{"formula": "the reaction Ru(tmm)(CO)3(g) + SiH4(g) → RuSi(s) + 2 C2H4(g) + 3 CO(g) + H2(g)", "case": "tmm: trimethylenemethane", "xc": "ωB97M-V with measured sublimation enthalpies and rev-vdW-DF2's formation energy of the solid", "remark": "this method missed its lab check", "reaction enthalpy at 298 K [eV]": -0.20}
{"formula": "diamond cubic Si", "sg": "Fd-3m", "case": "Y interstitial, charge +1, spin 1, about C3v symmetry, nucleus: Si with 4 Si at 2.35 to 2.36 Å, 5.97 Å from the atom with the most spin, mean of 6 alike", "xc": "r2SCAN on HSE06 geometries", "remark": "the ground state is unsure; the isotropic part lacks core polarization", "²⁹Si Fermi contact term [MHz]": -6.31, "anisotropic HF interaction constant b for ²⁹Si (defined by A∥ = a + 2b) [MHz]": -0.35}
{"formula": "amorphous InGaZnO4 cooled from the melt at 3 K/ps", "case": "Zn atom (neighbours O at 1.85, 1.90 and 2.02 Å; H at 1.66 Å; nearest metal Zn at 2.81 Å; 1.62 Å from the defect) at an O vacancy holding one H (charge -1; as H on metal; the missing O was bonded to 1 In, 1 Ga and 2 Zn; nearest metals Zn at 1.6 Å, Zn at 1.9 Å, Ga at 2.2 Å, In at 2.6 Å and Ga at 3.0 Å)", "xc": "r2SCAN", "remark": "not checked against measurements; a learned potential made the glass; metals trap two of the electrons, and in HSE06 such forms are almost never as stable as charge +1; without the cell's charged background, about 0.2 eV higher per unit of positive charge; with the core hole its sign may differ", "initial-state contribution to the Zn 1s binding energy shift from the average over Zn atoms in the defect-free film [eV]": 0.76, "initial-state Zn 1s core-level shift (CLS) from the same atom's binding energy in the pristine structure [eV]": 0.63}
{"formula": "a-HfO2 with a surface OH coverage of 6.7 per nm²", "case": "reaction O-H* + SiMe3(NMe2) → O-SiMe3* + HNMe2 (SiMe3(NMe2) = (dimethylamino)trimethylsilane), 1.19 nm² periodic slab, gas held at 10 Pa", "xc": "transition-state theory on HSE06-D3(BJ)//r2SCAN+rVV10", "remark": "r2SCAN+rVV10 missed its lab check on sticking probabilities; one patch of a glass that a learned potential made; other bonds change too", "log10 of the site-normalized net reaction rate in s⁻¹ at 150 °C, with competing channels neglected": 0.2, "log10 of the site-normalized net reaction rate in s⁻¹ at 250 °C, with competing channels neglected": -0.5, "log10 of the site-normalized net reaction rate in s⁻¹ at 350 °C, with competing channels neglected": -1.0, "log10 of the site-normalized net reaction rate in s⁻¹ at 450 °C, with competing channels neglected": -1.3}
{"formula": "P42/nmc ZrO2 containing 12.5 cation% Gd, 6.25 cation% Ti and compensating vacancies on 3.12% of O sites", "case": "zero stress, one Zr26Gd4Ti2O62 special quasirandom structure (SQS)", "xc": "HSE06 on r2SCAN+rVV10 geometries", "remark": "the same calculation in r2SCAN+rVV10 missed its lab check; the polar phase is strongly distorted", "total energy relative to the ferroelectric orthorhombic phase (Pca21) [meV per formula unit]": -28.0}
{"formula": "O3 adsorbed on bare bixbyite In2O3(111)", "case": "coverage 0.56 per nm², reacted: split into O2 (on In) and O (on In and O), 1 O-O bond opened", "xc": "r2SCAN+rVV10", "remark": "other products may be lower", "adsorption energy with surface reaction, referenced to the gas-phase molecule (exothermic negative) [eV]": -1.46}
{"formula": "wurtzite GaN co-doped with Li (12.5% of cation sites) and Hf (25% of cation sites)", "case": "zero stress, one Ga30Hf12Li6N48 special quasirandom structure (SQS)", "xc": "r2SCAN+rVV10", "remark": "not checked against measurements", "piezoelectric coupling coefficient kt^2 [%]": 23.7}
{"formula": "amorphous Al2O3 with 7.2 OH per nm²", "case": "3-hexyne adsorbed, 1.11 nm² cell", "xc": "r2SCAN+rVV10", "remark": "not checked against measurements; includes a surface proton's move; one patch of a glass that a learned potential made; the slab has a lower form", "adsorption energy for molecular (undissociated) adsorption, negative if favorable [eV]": -0.84}
{"formula": "a-SiO2 with a surface OH coverage of 4.1 per nm²", "case": "reaction [C4H7O2]* + MoO2Cl2 → Cl* + [C4H7O2]MoO2Cl at a full inhibitor layer of butanoic acid (bound by nPrCOOH + OH* → C4H7O2* + H2O; 3.4 per nm²), 1.45 nm² periodic slab, gas held at 10 Pa", "xc": "transition-state theory on optB88-vdW//r2SCAN+rVV10", "remark": "not checked against measurements; one patch of a glass that a learned potential made; the slab has a lower form; with estimated vibrations", "log10 of the site-normalized net reaction rate in s⁻¹ at 250 °C, with competing channels neglected": -10.3, "log10 of the site-normalized net reaction rate in s⁻¹ at 400 °C, with competing channels neglected": -8.2, "log10 of the site-normalized net reaction rate in s⁻¹ at 550 °C, with competing channels neglected": -6.8}
{"formula": "clean (0001) surface of ruthenium", "case": "reaction [C4H6O]H* + RuO4 → [C4H6O]ORuO2(OH)* at a full inhibitor layer of butanal (bound by butanal → C4H7O* + ½ H2; 3.8 per nm²), 1.57 nm² supercell", "xc": "optB88-vdW//r2SCAN+rVV10", "remark": "not checked against measurements; its electronic state is in doubt; the adsorbed precursor is ionized, so this holds only at about one per cell", "ΔE‡ (from the adsorbed state) [eV]": 0.55}
{"formula": "amorphous gallium-zinc oxide (1:2 Ga:Zn)", "case": "O atom (bonded to 1 Ga and 3 Zn; 3.01 Å from the defect) at an O vacancy (charge 0; the missing O was bonded to 2 Ga and 1 Zn; nearest metals Ga at 1.6 Å, Ga at 1.6 Å, Zn at 2.9 Å, Zn at 3.4 Å and Zn at 3.4 Å)", "xc": "LAK on r2SCAN geometries", "remark": "such values missed their lab check; a learned potential made the glass; includes a lasting rearrangement of the glass; the sign means little, as η is near 1", "¹⁷O quadrupolar coupling constant C_Q [MHz]": 1.34}
{"formula": "clean cubic TaN(100) in a distorted geometry", "case": "C atom (in CH3In; bonded to 3 H and In) of reacted InMe3 (split into CH3In (on Ta) and 2 × CH3 (on Ta)), at a coverage of 0.65/nm²", "xc": "r2SCAN on r2SCAN+rVV10 geometries", "remark": "the thin slab distorts; the surface is metastable, as it has a lower form; other products may be lower", "Bader atomic charge q(C) in the electronic ground state [e]": -0.45}
{"formula": "3-layer stack of BN in Ab Bc Ab stacking", "case": "registry given bottom first, anions in caps", "xc": "optB86b-vdW", "remark": "not checked against measurements", "E_VBM − E_vac (top side) [eV]": -5.999, "energy of the conduction band bottom with the top-side vacuum level set to zero [eV]": -1.643}
{"formula": "amorphous In-Ga-Zn oxide (In:Ga:Zn = 3:1:2)", "case": "O atom (bonded to 3 In and 1 Zn; 3.86 Å from the defect) at interstitial H (charge -1; as H on metal; nearest metals In at 1.7 Å, In at 3.1 Å, In at 3.3 Å, Ga at 3.6 Å and Zn at 3.7 Å)", "xc": "r2SCAN", "remark": "not checked against measurements; a learned potential made the glass; usually not the lowest form at this charge; without the cell's charged background, about 0.2 eV higher per unit of positive charge; with the core hole its sign may differ", "initial-state contribution to the O 1s binding energy shift from the average over O atoms in the defect-free film [eV]": -0.21, "initial-state O 1s core-level shift (CLS) from the same atom's binding energy in the pristine structure [eV]": -0.08}
{"formula": "(0001)-oriented hexagonal La2O3 with a hydroxylated surface carrying 10.0 OH sites per nm²", "case": "surface O atom (bonded to 2 La, and to Zr of the adsorbate; level with the adsorbate-free surface's top heavy atom) beside the adsorbed product of the step O-H* + ZrCp(NMe2)3 → O-Zr(C5H5)(NMe2)2* + HNMe2, at a coverage of 0.83/nm²", "xc": "r2SCAN ΔSCF on r2SCAN+rVV10 geometries", "remark": "its lab check passed, but had no case like this; one of several forms of this termination; the surface is metastable, as it has a lower form; the product may have lower forms; a little less sure, as it converged slowly", "binding energy Eb of the oxygen 1s level with respect to the vacuum level of the surface without adsorbates (calibrated to one measured line) [eV]": 532.71}
{"formula": "substrate-free Hf0.5Zr0.5O2 film with a thickness of 7 cation layers, cut parallel to the (110) plane of the polar Pca21 crystal", "case": "polarization along the c axis, alternating Hf/Zr layers, bare surfaces", "xc": "r2SCAN+rVV10", "remark": "not checked against measurements", "in-plane surface stress τ in the direction of the 5.06 Å cell vector (positive in tension) [N/m]": -1.82, "surface stress perpendicular to the 5.06 Å cell edge (tensile positive) [N/m]": 3.65, "absolute off-diagonal component of the surface stress tensor, with one axis along the 5.06 Å cell edge [N/m]": 0.77}
{"formula": "reaction of [AsCl2(OH)] with H⁺ and Cl⁻ in water to give [AsCl3] and H2O", "xc": "r2SCAN-D4/SMD//B3LYP-D4 with no outer waters and a literature proton hydration energy", "remark": "not checked against measurements, and ωB97M-V/SMD's mean absolute error on binding constants is 8.1 log units", "log10(Keq) at T = 25 °C": 1.9}
{"formula": "fluorine incorporated in place of oxygen in an amorphous oxide of In, Ga and Zn in the atomic ratio 3:1:1", "case": "O site originally coordinated by Ga (2.00 Å) and three In (2.19, 2.32, 2.34 Å), EF at the CBM, referenced to ½F2 and ½O2", "xc": "DD-PBE0", "remark": "a learned potential made the glass; not checked against measurements; one site in one model", "E_f (q = +1) [eV]": -0.89, "E_f (q = -1) [eV]": -0.07}
{"formula": "a-Ta2O5 with a surface OH coverage of 4.7 per nm²", "case": "reaction O-H* + HfCl4 → O-HfCl3* + HCl at a full inhibitor layer of acetic acid (bound by AcOH + OH* → C2H3O2* + H2O; 3.9 per nm²), less one molecule per cell,, 1.27 nm² supercell", "xc": "rev-vdW-DF2//r2SCAN+rVV10", "remark": "not checked against measurements; one patch of a glass that a learned potential made; the slab has a lower form", "TS energy relative to separated reactants [eV]": -1.27, "ΔE‡ (from the adsorbed state) [eV]": 0.43, "ΔETS = ETS(with inhibitor) − ETS(without inhibitor), best site on each surface [eV]": -0.13}
{"formula": "SrTiO3 glass", "case": "reaction Sr-O + H2O → Sr-OH + H-O of one molecule with one Sr-O bond, at one 2.63 Å bond picked for a low transition state, with the attacked Sr bonded to 7 O, and the leaving O to 1 Ti and 3 Sr at angles of 90°, 118° and 145° to the bond, before the molecule comes", "xc": "r2SCAN+rVV10", "remark": "a learned potential made the glass", "net charge on the attacked Sr by Bader partitioning [e]": 1.62, "net Bader charge on the departing O [e]": -1.28}
{"formula": "Mo-substituted ZnO (P63mc, Zn-site dopant fraction 6.25%, dopant concentration 2.6×10²¹ cm⁻³)", "case": "neutral dopants in a periodic supercell, undoped r2SCAN lattice parameters, without SOC", "xc": "LAK on r2SCAN geometries", "remark": "not checked against measurements", "EF − EC (rigid-band approximation, undoped host at the same electron concentration) [eV]": 1.737, "g(EF) of the undoped host in the rigid-band model at equal electron concentration [per eV per cm³]": 3.3e+21}
{"formula": "aqueous conversion of [Zn(HO2)(OH)(H2O)3] (distorted trigonal bipyramidal, singlet, ligand bound by 1 O, protonated at O) to [Zn(HO2)(OH)(H2O)2] (tetrahedral, singlet, ligand bound by 1 O, protonated at O)", "case": "balanced by liquid water; ligand, in any protonation state: peroxide", "xc": "PBE0-D3(BJ)/SMD//B3LYP-D4 with no outer waters", "remark": "not checked against measurements", "standard free energy change ΔG° at 25 °C [kJ mol⁻¹]": -7.7}
{"formula": "anatase O2Ti", "sg": "I41/amd", "case": "substitutional Mg impurity at the Ti site, lowest-energy configuration for each charge state", "xc": "r2SCAN", "remark": "not checked against measurements", "Ω_rel for q = -2 with EF at the valence-band maximum [Å^3]": 2.6, "relaxation volume at charge -2, Fermi level at the bottom of the conduction band [Å^3]": 3.7, "dE_f/dε_∥ ((001) biaxial strain, tension positive, charge state -2, EF = E_VBM) [meV/%]": -152, "strain derivative of the defect formation energy under uniaxial tension along [100], charge state -2, Fermi level at the VBM [meV/%]": -62}
{"formula": "the gas-phase dissociation InH2(NHtBu)⁻ → InH2 + NHtBu⁻", "xc": "ωB97M-V//ωB97X-D3(BJ)", "remark": "not checked against measurements", "D(0 K) [eV]": 2.68}
{"formula": "removal of one neutral oxygen atom from SeOF⁺ in vacuum to leave SeF⁺", "xc": "ωB97M-V//ωB97X-D3(BJ)", "remark": "not checked against measurements", "D(0 K) [eV]": 4.17}
{"formula": "the reaction SiCl4* → SiCl3* + Cl* on Mo/Si-terminated tetragonal MoSi2(110)", "xc": "rev-vdW-DF2", "remark": "not checked against measurements", "reaction energy with each species adsorbed separately [eV]": -0.46}
{"formula": "a free-standing (100) film of 7 cation layers cut from rock salt (Fm-3m) MgO", "case": "3×3 cell, bare", "xc": "r2SCAN+rVV10", "remark": "not checked against measurements", "average bond length d_avg in cation layer 1 from the surface (mean of both sides of the slab) [Å]": 2.091, "average bond length d_avg in cation layer 2 from the surface (mean of both sides of the slab) [Å]": 2.098, "average bond length d_avg in cation layer 3 from the surface (mean of both sides of the slab) [Å]": 2.094, "average bond length d_avg in cation layer 4 from the surface (mean of both sides of the slab) [Å]": 2.094}
{"formula": "m-ZrO2(-111) hydroxylated with 4.5 bridging OH nm⁻²", "case": "reaction [C5H13O2Si]* + Ru(EtCp)2 → EtCp* + [C5H13O2Si]Ru(EtCp)* (Ru(EtCp)2 = bis(ethylcyclopentadienyl)ruthenium) at a full inhibitor layer of trimethoxy(propyl)silane (bound by Si(nPr)(OMe)3 + H* → SiC5H13O2* + CH4O; 2.3 per nm²), 1.33 nm² periodic slab, gas held at 10 Pa", "xc": "transition-state theory on rev-vdW-DF2//r2SCAN+rVV10", "remark": "not checked against measurements; from a constrained structure, not a true saddle; with estimated vibrations", "log10(k/s⁻¹) from the adsorbed state at 250 °C": -39.1}
{"formula": "gas-phase reaction SnH3(NCO) → SnH3 + NCO", "xc": "ωB97M-V//PBE0-D3(BJ) in PySCF", "remark": "not checked against measurements", "bond-breaking enthalpy at 298 K [kJ mol⁻¹]": 375.5}
{"formula": "pristine molybdenum (110) substrate", "case": "C atom (in CH3; bonded to 3 H, and to 3 Mo of the surface; one of 2 alike) of reacted GaMe3 (split into CH3Ga (on Mo) and 2 × CH3 (on Mo)), at a coverage of 0.89/nm²", "xc": "RPBE ΔSCF on r2SCAN+rVV10 geometries", "remark": "its lab check passed, but had no case like this; other products may be lower", "C 1s XPS peak position on a Fermi-referenced binding-energy scale calibrated with one measured line [eV]": 284.18}
{"formula": "one Ru atom on a free-standing pristine PtSe2 monolayer with the octahedral 1T structure", "xc": "RPBE on r2SCAN+rVV10 geometries", "remark": "not checked against measurements; may not be converged", "trans-sheet penetration energy barrier measured from the deepest adsorption or binding site [eV]": 1.40}
{"formula": "zinc-blende TeZn", "case": "substitutional Zr impurity at the Zn site", "xc": "DD-RSH-CAM", "nearest-neighbour Zr–Te distance, charge state +2 [Å]": 2.74, "off-centre displacement of the Zr atom at charge +2 [Å]": 0.14, "nearest-neighbour Zr–Te distance, charge state +1 [Å]": 2.78, "off-centre displacement of the Zr atom at charge +1 [Å]": 0.12, "nearest-neighbour Zr–Te distance, charge state 0 [Å]": 2.89, "off-centre displacement of the Zr atom at charge 0 [Å]": 2.42}